Simulation summary

We ran r2SCAN on HSE06 geometries on substitutional Co on the Ti site in tetragonal strontium titanium oxide [I4/mcm, #140] (charge 0, spin 1/2, about C1 symmetry, nucleus: Sr with 12 O at 2.68 to 2.83 Å, 3.33 Å from the atom with the most spin) (remark: some of the distortion may be the host's own; the isotropic part lacks core polarization) and found that its isotropic ⁸⁷Sr hyperfine coupling a is -1.76 MHz and its axial ⁸⁷Sr hyperfine coupling b (A∥ = a + 2b) is -0.38 MHz.